First-principles data

* elementary step CH$_2$CCH* + * → CH$_2$C* + CH* on Ir(111): harmonic transition-state theory on rev-vdW-DF2 (remark: this method missed its lab check on barriers) log10 of the forward rate constant in s⁻¹ (200 °C) 4.8, log10 of the forward rate constant in s⁻¹ (300 °C) 6.3, log10 of the forward rate constant in s⁻¹ (400 °C) 7.3, log10 of the backward rate constant in s⁻¹ (300 °C, per site at unit coverages) 0.3
* non-crystalline InGaZnO$_4$, Ga atom (bonded to 4 O; 3.31 Å from the defect) at interstitial H (charge +1; as a hydroxyl; nearest metals In at 2.6 Å, In at 2.6 Å, In at 2.8 Å, Ga at 3.3 Å and In at 3.3 Å): DFT-r2SCAN (remark: not checked against measurements; a learned potential made the glass; without the cell's charged background, about 0.2 eV higher per unit of positive charge; with the core hole its sign may differ) initial-state Ga 1s binding-energy shift (relative to its element's mean in the defect-free film) 0.18 eV, initial-state Ga 1s binding-energy shift (relative to the same atom without the defect) 0.11 eV
* gas-phase dissociative electron attachment e⁻ + SbH2(NHMe) → SbH2 + NHMe⁻: CCSD(T)//ωB97X-D3(BJ) (remark: not checked against measurements) thermochemical threshold energy at 0 K 1.89 eV
* O_i defect in amorphous In-Ga-Zn oxide, cation ratio In:Ga:Zn = 2:3:1, defect with q = -1, O coordination: 2 × Ga (1.86, 1.94 Å) + 1 × In (2.20 Å): DFT-r2SCAN (remark: a learned potential made the glass) Bader charge of that O -1.31 e